{"compound": "SnPtGdLi", "space_group": "F-43m", "method": "r2SCAN meta-GGA", "average Li Bader charge [e]": 0.85, "average Gd Bader charge [e]": 1.44, "average Pt Bader charge [e]": -1.83, "average Sn Bader charge [e]": -0.46}
{"compound": "SnIn2La8", "space_group": "Immm", "method": "r2SCAN meta-GGA", "average La Bader charge [e]": 0.70, "average In Bader charge [e]": -1.85, "average Sn Bader charge [e]": -1.89}
{"compound": "KRb2Cs3H6", "space_group": "C2/m", "method": "r2SCAN+rVV10", "average Cs Bader charge [e]": 0.75, "average Rb Bader charge [e]": 0.77, "average K Bader charge [e]": 0.80, "average H Bader charge [e]": -0.77}
{"compound": "MgCaK2As2", "space_group": "P-4m2", "method": "r2SCAN+rVV10", "average K Bader charge [e]": 0.75, "average Ca Bader charge [e]": 1.34, "average Mg Bader charge [e]": 1.51, "average As Bader charge [e]": -2.18}
{"compound": "YAgSi2", "space_group": "Cmcm", "method": "r2SCAN meta-GGA", "average Y Bader charge [e]": 1.66, "average Ag Bader charge [e]": -0.33, "average Si Bader charge [e]": -0.66}
{"compound": "magnesium telluride", "space_group": "P63/mmc", "method": "r2SCAN+rVV10", "average Mg Bader charge [e]": 1.65, "average Te Bader charge [e]": -1.65}
{"compound": "Ga4Cu6Sr", "space_group": "P-6m2", "method": "r2SCAN meta-GGA", "average Sr Bader charge [e]": 1.34, "average Cu Bader charge [e]": -0.19, "average Ga Bader charge [e]": -0.05}
{"compound": "W6V3Nb2", "space_group": "C2/m", "method": "r2SCAN meta-GGA", "average Nb Bader charge [e]": 0.28, "average V Bader charge [e]": 0.67, "average W Bader charge [e]": -0.43}
{"compound": "Y8SbP3Te4", "space_group": "R-3m", "method": "r2SCAN+rVV10", "average Y Bader charge [e]": 1.73, "average Sb Bader charge [e]": -1.85, "average P Bader charge [e]": -2.10, "average Te Bader charge [e]": -1.43}
{"compound": "AuCu2Y6", "space_group": "Immm", "method": "r2SCAN meta-GGA", "average Y Bader charge [e]": 1.11, "average Cu Bader charge [e]": -1.89, "average Au Bader charge [e]": -2.86}
{"compound": "Al11FeCa", "space_group": "C2/m", "method": "r2SCAN meta-GGA", "average Ca Bader charge [e]": 1.32, "average Fe Bader charge [e]": -2.08, "average Al Bader charge [e]": 0.07}
{"compound": "Y12Ru6Bi", "space_group": "Im-3", "method": "r2SCAN meta-GGA", "average Y Bader charge [e]": 1.29, "average Ru Bader charge [e]": -2.12, "average Bi Bader charge [e]": -2.02}
{"compound": "GaRh5Ti6", "space_group": "Immm", "method": "r2SCAN meta-GGA", "average Ti Bader charge [e]": 1.35, "average Rh Bader charge [e]": -1.47, "average Ga Bader charge [e]": -0.73}
{"compound": "Sn5Ni2Mg4", "space_group": "P2/m", "method": "r2SCAN meta-GGA", "average Mg Bader charge [e]": 1.56, "average Ni Bader charge [e]": -1.45, "average Sn Bader charge [e]": -0.67}
{"compound": "yttrium dioxycarbonate", "space_group": "C2/c", "method": "r2SCAN meta-GGA", "average Y Bader charge [e]": 2.26, "average C Bader charge [e]": 2.41, "average O Bader charge [e]": -1.39}
{"compound": "Sn2InPtBa", "space_group": "Imm2", "method": "r2SCAN meta-GGA", "average Ba Bader charge [e]": 1.26, "average Pt Bader charge [e]": -1.34, "average In Bader charge [e]": 0.25, "average Sn Bader charge [e]": -0.09}
{"compound": "C8H9BrF3NO", "space_group": "P1", "method": "r2SCAN+rVV10", "average C Bader charge [e]": 0.48, "average H Bader charge [e]": 0.09, "average O Bader charge [e]": -1.23, "average N Bader charge [e]": -1.31, "average Br Bader charge [e]": -0.12, "average F Bader charge [e]": -0.67}
{"compound": "1T-vanadium(IV) sulfide", "method": "r2SCAN+rVV10", "average V Bader charge [e]": 1.58, "average S Bader charge [e]": -0.79}
{"compound": "CrBaNaF6", "space_group": "P312", "method": "r2SCAN+U", "average Na Bader charge [e]": 0.90, "average Ba Bader charge [e]": 1.77, "average Cr Bader charge [e]": 2.06, "average F Bader charge [e]": -0.79}
{"compound": "ZnPd3Mg2", "space_group": "Cmmm", "method": "r2SCAN meta-GGA", "average Mg Bader charge [e]": 1.58, "average Pd Bader charge [e]": -1.18, "average Zn Bader charge [e]": 0.37}
{"compound": "SnIn4Ag", "space_group": "Fddd", "method": "r2SCAN meta-GGA", "average Ag Bader charge [e]": -0.27, "average In Bader charge [e]": 0.10, "average Sn Bader charge [e]": -0.11}
{"compound": "AlCoSc", "space_group": "Amm2", "method": "r2SCAN meta-GGA", "average Sc Bader charge [e]": 1.45, "average Co Bader charge [e]": -1.47, "average Al Bader charge [e]": 0.02}
{"compound": "ZrHf4Sc3N8", "space_group": "R-3m", "method": "r2SCAN meta-GGA", "average Sc Bader charge [e]": 1.76, "average Hf Bader charge [e]": 2.13, "average Zr Bader charge [e]": 1.99, "average N Bader charge [e]": -1.98}
{"compound": "Zr4NiCuP2", "space_group": "Pm", "method": "r2SCAN meta-GGA", "average Zr Bader charge [e]": 1.46, "average Ni Bader charge [e]": -1.33, "average Cu Bader charge [e]": -1.19, "average P Bader charge [e]": -1.66}
{"compound": "C14H14CoN2O8", "space_group": "P-1", "method": "r2SCAN+rVV10", "average N Bader charge [e]": -0.75, "average H Bader charge [e]": 0.28, "average Co Bader charge [e]": 1.46, "average C Bader charge [e]": 0.36, "average O Bader charge [e]": -1.12}
{"compound": "TlZnDy", "space_group": "P63/mmc", "method": "r2SCAN meta-GGA", "average Dy Bader charge [e]": 1.49, "average Zn Bader charge [e]": -0.27, "average Tl Bader charge [e]": -1.22}
{"compound": "MnCoCa3O6", "space_group": "C2/c", "method": "r2SCAN+U", "average Ca Bader charge [e]": 1.58, "average Co Bader charge [e]": 1.29, "average Mn Bader charge [e]": 1.94, "average O Bader charge [e]": -1.33}
{"compound": "Ag2La5Si2", "space_group": "Cmce", "method": "r2SCAN meta-GGA", "average La Bader charge [e]": 1.22, "average Ag Bader charge [e]": -1.43, "average Si Bader charge [e]": -1.63}
{"compound": "SnAg2Rb3Cl9", "space_group": "P-3m1", "method": "r2SCAN+rVV10", "average Rb Bader charge [e]": 0.89, "average Ag Bader charge [e]": 0.66, "average Sn Bader charge [e]": 2.02, "average Cl Bader charge [e]": -0.67}
{"compound": "ordered Cd0.5Zn0.5S", "space_group": "I-42d", "method": "r2SCAN meta-GGA", "average Cd Bader charge [e]": 0.93, "average Zn Bader charge [e]": 0.97, "average S Bader charge [e]": -0.95}
{"compound": "CaPt2Al5", "space_group": "Immm", "method": "r2SCAN meta-GGA", "average Ca Bader charge [e]": 1.43, "average Pt Bader charge [e]": -4.27, "average Al Bader charge [e]": 1.42}
{"compound": "AuSr4Sb2", "space_group": "R-3m", "method": "r2SCAN+rVV10", "average Sr Bader charge [e]": 1.34, "average Au Bader charge [e]": -1.26, "average Sb Bader charge [e]": -2.05}